formula; space group; case; functional; remark; result
gaseous SOF3; -; name: trifluorooxosulfur; ωB97M-V//ωB97X-D3(BJ); -; EA_adiab 4.34 eV
aqueous oxidation of the Ge-Ge bond of GeH3-GeH3 (a cluster model of germanium) by H2O2; -; oxidation in a single elementary step, 1 molar etchant, 3 more waters included explicitly; ωB97M-V/SMD//B3LYP-D4; this method missed its lab check; "G_rel of the reactant complex (RC) at 25 °C, with the infinitely separated reactants set to zero 28.9 kJ/mol; Gibbs free energy of the product complex relative to the separated reactants at 25 °C -331.2 kJ/mol"
polar orthorhombic (Pca21) HfO2 with Si on 6.25% of the cation sites; -; coherently strained (111) film, +2% biaxial, disorder represented by one Hf30Si2O64 quasirandom cell, single ferroelectric domain, 1-axis long, 3-axis parallel to the fluorite-referenced polarization; LDA; not checked against measurements; piezoelectric strain coefficient d33,f of a clamped thin film, normal to the film plane -0.12 pm/V
Rh self-diffusion along the Σ5 (001) twist grain boundary in fcc Rh; -; -; PBEsol; the same calculation in r2SCAN missed its lab check; "diffusion barrier of the Rh vacancy along [310] 0.37 eV; diffusion barrier of the Rh vacancy along [-130] 0.38 eV"
gas-phase reaction RhCp(CO)2 + NH3 → Rh(NH2)(CO)2 + CpH; -; -; ωB97M(2)//PBE0-D3(BJ); "not checked against measurements; the saddle lies below the separated products; the barrier from the reactants' complex may be much higher"; ΔH^‡ at 298 K for one step, referenced to isolated reactants 141.1 kJ/mol
clean Mo(110); -; "reaction MoCl5 → MoCl4* + Cl* at a full inhibitor layer of (dimethylamino)trimethylsilane (bound by SiMe3(NMe2) → SiC5H14N* + ½ H2; 2.0 per nm²), less one molecule per cell,, 1.54 nm² supercell, gas pressure 10 Pa"; transition-state theory on rev-vdW-DF2//r2SCAN+rVV10; "not checked against measurements; an upper limit; with estimated vibrations"; "log10(net TOF / s⁻¹) at 250 °C, without competing reactions 4.1; log10(net TOF / s⁻¹) at 400 °C, without competing reactions 4.1; log10(net TOF / s⁻¹) at 550 °C, without competing reactions 4.0"
gas-phase dissociative electron attachment e⁻ + SiMe2(NH2)2 → SiMe2(NH2) + NH2⁻; -; -; r2SCAN-D4//ωB97X-D3(BJ); not checked against measurements; Eth (thermochemical, 0 K) 3.84 eV
hybrid organosilica glass (SiCOH) with CH2 substituted for one in four bridging oxygens (simulation cell Si32C16O48H32); -; reaction Si-C + NH3 → Si-NH2 + H-C of one molecule with one Si-C bond, one typical bond, r = 1.87 Å, θ(Si–C–X) = 109°/110°/111°, nearest neighbors of attacked Si: 2 O and 2 C, of leaving C: 2 H and 2 Si; PBE0-D3(BJ) on r2SCAN+rVV10 geometries; "not checked against measurements; the glass is a bond-switching model"; relative energy ΔE of the reactant complex (free gas + empty glass = 0) -0.43 eV
gas-phase ion-pair formation e⁻ + GaH2(NHMe) → GaH(NHMe)⁺ + H⁻ + e⁻; -; -; B2GP-PLYP-D3(BJ)//ωB97X-D3(BJ); not checked against measurements; Eth (thermochemical, 0 K) 9.51 eV
the gas-phase reaction Zr(NH2)3(NMe2) → Zr(NH2)3 + NMe2; -; -; CCSD(T)//PBE0-D3(BJ); not checked against measurements; bond-breaking enthalpy at 298 K 368.1 kJ/mol
B/Lu co-substituted wurtzite AlN with cation-site fractions of 4.17% B and 4.17% Lu; -; zero external stress, random alloy modelled by one Al44B2Lu2N48 SQS, no domain walls; HSE06; not checked against measurements; "piezoelectric stress coefficient e33 1.55 C/m²; piezoelectric stress coefficient e31 -0.59 C/m²; piezoelectric stress coefficient e15 -0.30 C/m²; effective thin-film piezoelectric coefficient e31,f -1.08 C/m²"
CaAu2Si2; I4/mmm; relaxed using the r2SCAN functional; LAK; -; Fermi velocity averaged over the Fermi surface 10.0 ×10⁵ m/s
clean Si(001)-2×1, strained by −3.0% in its plane; -; reaction Sb (adatom) + Si (top layer) → Sb (top layer) + Si (adatom) (an adatom's exchange into the top layer), 2.22 nm² cell; r2SCAN+rVV10; not checked against measurements; net energy change on reaction, ΔE -0.12 eV
a-InGaZnO4 (cooling rate 3 K/ps); -; "In atom (bonded to 7 O; 3.69 Å from the defect) at interstitial H (charge +1; as a hydroxyl; nearest metals Zn at 2.4 Å, Zn at 2.4 Å, In at 2.5 Å, Ga at 2.6 Å and Ga at 2.9 Å)"; HSE06 on r2SCAN geometries; "such values missed their lab check, which had only other elements; a learned potential made the glass; includes a lasting rearrangement of the glass"; quadrupole coupling constant C_Q of ¹¹⁵In -150 MHz
BAs; F-43m; Shockley partial of 90° character, Burgers vector 1/6⟨112⟩, line along ⟨110⟩, glide plane (111), core structure: glide set, with the single-period reconstruction, dipole array with cores 16 Å apart; HSE06 on r2SCAN geometries; "the same calculation in r2SCAN missed its lab check; the cell has little or no gap, so it may not be converged"; E_core − E_core(lowest structure in r2SCAN), As/B core average 0.079 eV/Å
amorphous Al2O3 film surface with an areal OH density of 7.2/nm²; -; "reaction PH2(tBu) → C4H10P* + H* (by P-H scission, with the H going to the surface's O; PH2(tBu) = (tert-butyl)phosphine), 1.11 nm² supercell"; optB88-vdW//r2SCAN+rVV10; "not checked against measurements; one patch of a glass that a learned potential made; the slab has a lower form"; energy change of reaction from isolated reactants to adsorbed products 0.10 eV
gas-phase DI channel e⁻ + NiF3 → 2e⁻ + NiF2⁺ + F; -; -; PBE0-D3(BJ)//ωB97X-D3(BJ); not checked against measurements; Eth (thermochemical, 0 K) 13.91 eV
gas-phase DI channel e⁻ + VO2Br → 2e⁻ + VO2⁺ + Br; -; -; PBE0-D3(BJ)//ωB97X-D3(BJ); not checked against measurements; Eth (thermochemical, 0 K) 12.32 eV
gas-phase addition of NH3 to RuOF4 to form Ru(NH2)(OH)F4; -; -; transition-state theory with Eckart tunneling on ωB97M-V//ωB97X-D3(BJ); "not checked against measurements; spin-contaminated; needs a change of spin, so may be far slower; may be far slower at low pressure"; "log10 of the high-pressure-limit rate constant (cm³ molecule⁻¹ s⁻¹) for the triplet pathway at 100 °C -25.3; log10 of the high-pressure-limit rate constant (cm³ molecule⁻¹ s⁻¹) for the triplet pathway at 200 °C -22.9; log10 of the high-pressure-limit rate constant (cm³ molecule⁻¹ s⁻¹) for the triplet pathway at 300 °C -21.1; log10 of the high-pressure-limit rate constant (cm³ molecule⁻¹ s⁻¹) for the triplet pathway at 400 °C -19.7"
As in place of one Si atom 5.0 Å below the Si/Ti-terminated TiSi(210) surface; -; axes b < c < a; BEEF-vdW on rescaled rev-vdW-DF2 geometries; the same calculation in rev-vdW-DF2 missed its lab check on pure metals; energy change on replacing one silicon atom with arsenic drawn from gaseous AsH3 less 3/2 H2, the removed atom going to solid silicon -0.31 eV
a-InGaZnO (In:Ga:Zn = 3:1:2); -; "O atom (bonded to 2 In and 1 Zn; 3.77 Å from the defect) at an O vacancy (charge +2; the missing O was bonded to 1 In, 1 Ga and 2 Zn; nearest metals Zn at 2.0 Å, Zn at 2.3 Å, In at 2.6 Å, Ga at 2.6 Å and In at 3.3 Å)"; LAK on r2SCAN geometries; "such values missed their lab check; a learned potential made the glass"; C_Q(¹⁷O) 5.11 MHz
diamond cubic Si; -; Au interstitial (Au_i), charge 0, spin 1/2, about Td symmetry, nucleus: Au with 10 Si at 2.49 to 2.79 Å, part of the defect and with the most spin; PBEsol on HSE06 geometries; "transition-metal guests' couplings missed their lab check; this charge is never the stable one; probably depends on the cell's size"; "¹⁹⁷Au Fermi contact term a_iso 682 MHz; ¹⁹⁷Au hyperfine anisotropy parameter (A∥ − a_iso)/2 0.00 MHz"
amorphous In-Ga oxide (In:Ga = 1:1); -; "O atom (of a hydroxyl; neighbours In at 2.11 Å (which has 5 O), In at 2.12 Å (6 O); H at 0.989 Å; 0.99 Å from the defect) at interstitial H (charge -1; as a hydroxyl; nearest metals Ga at 2.6 Å, In at 2.6 Å, In at 2.6 Å, In at 2.7 Å and In at 3.2 Å)"; HSE06 ΔSCF on r2SCAN geometries; "a learned potential made the glass; it may ionize in a larger cell; metals trap two of the electrons, and in HSE06 such forms are almost never as stable as charge +1; without the cell's charged background, about 0.2 eV higher per unit of positive charge"; XPS chemical shift ΔEb of the O 1s level relative to its mean in the defect-free film 0.36 eV
gaseous PH(tBu); -; name: (tert-butyl)hydridophosphorus; binary-encounter-Bethe (BEB) theory on Hartree-Fock orbitals with an ωB97M-V threshold; not checked against measurements; "electron-impact ionisation rate coefficient for Maxwellian electrons at kT = 2 eV 4.5e-16 m³/s; electron-impact ionisation rate coefficient for Maxwellian electrons at kT = 3 eV 3.2e-15 m³/s; electron-impact ionisation rate coefficient for Maxwellian electrons at kT = 5 eV 2e-14 m³/s; electron-impact ionisation rate coefficient for Maxwellian electrons at kT = 10 eV 1e-13 m³/s"
clean W(110); -; one impact of a neutral 50 eV Ar atom, normal impact on a slab at 0 K, aimed 0.1 Å away from the topmost W, with a top W atom 0.10 Å off the incident axis and another W, 2.1 Å deep, 1.48 Å off it; r2SCAN molecular dynamics; one trajectory, not a mean; "final kinetic energy of the remaining atoms after 421 fs 6.04 eV; potential energy change at the end of the simulation (421 fs) 11.22 eV; accumulated damping loss E_damp to the surrounding solid at the last time step (t = 421 fs) 9.39 eV"
substitutional hydrogen on an oxygen site, H_O, in amorphous indium gallium zinc oxide (In:Ga:Zn = 1:3:2); -; charge state +1, H bonded to Ga (1.56 Å) and Zn (1.84 Å), closest O 2.58 Å away from H; r2SCAN; "a learned potential made the glass; this method's wavenumbers just missed their lab check"; ω_max of H (harmonic) 1937 1/cm
Cl on O's site in amorphous In-Ga-Zn oxide (In:Ga:Zn = 3:2:1); -; at an O site originally bonded to Ga at 1.88 Å, Ga at 1.89 Å, In at 2.25 Å, In at 2.29 Å; HISS; "a learned potential made the glass; not checked against measurements; one site in one model"; (+1/-1) thermodynamic transition level below the conduction band edge 0.10 eV
elementary step CCHNC* → CHC* + CN* on CoSi(100) with mixed Co/Si termination; -; -; harmonic transition-state theory on optB88-vdW//rev-vdW-DF2; the same calculation in rev-vdW-DF2 missed its lab check on barriers; "decadic logarithm of the forward rate coefficient in s⁻¹ at 200 °C 4.7; decadic logarithm of the forward rate coefficient in s⁻¹ at 300 °C 6.3; decadic logarithm of the forward rate coefficient in s⁻¹ at 400 °C 7.4; log₁₀(k_−1/s⁻¹), reverse step, per site with θ = 1 for each reacting adsorbate, T = 300 °C 7.4"
CO adsorbed on CO-covered Ru(0001) (initial coverage 9.8 per nm²); -; surface cell area 1.02 nm²; rev-vdW-DF2; -; "adsorbate net charge from Bader charge analysis -0.35 e; work function change upon adsorption, ΔΦ 0.12 eV; highest harmonic wavenumber of the adsorbate 1774 1/cm"
SiMe3Cl adsorbed on a free monolayer of h-BN; -; adsorbed without dissociation, 0.74/nm²; HSE06-D3//r2SCAN+rVV10; not checked against measurements; adsorption energy, negative when adsorption is favourable -0.41 eV
monoclinic HfO2; -; Hf interstitial (Hf_i), μ_tot(q = +1) = 1 μB, μ_tot(q = 0) = 0 μB, q = 0 in a metastable atomic configuration; HSE06; such barriers missed their lab check, and real ones can be far lower; "ΔEb for electron capture, q = +1 (classical, from potential energy curves along the configuration coordinate) 0.02 eV; nonradiative electron capture barrier in the Marcus approximation, charge state +1 before capture 0.01 eV"
adsorbate-free Cu(111) against model SiOCH (methylated a-SiO2, 2.8 Si-bound CH3 and 1.4 OH per square nanometre); -; "initial uptake of bis(cyclopentadienyl)cobalt after the inhibitor (dimethylamino)trimethylsilane (100 Pa; a full layer wherever it stays), at 10 Pa precursor"; transition-state theory on rev-vdW-DF2//r2SCAN+rVV10 (no better than guessing on published processes); "this method missed its lab check on sticking probabilities; first steps on ideal surfaces, not a film's selectivity; one patch of a glass that a learned potential made; the slab may have a lower form; this approach missed its lab check on selectivity; uptake on Cu(111) may be too high"; "log10 of the uptake selectivity for Cu(111) over SiOCH (ratio of rates) at 150 °C 14.1; log10 of the uptake selectivity for Cu(111) over SiOCH (ratio of rates) at 250 °C 11.1; log10 of the uptake selectivity for Cu(111) over SiOCH (ratio of rates) at 350 °C 9.1"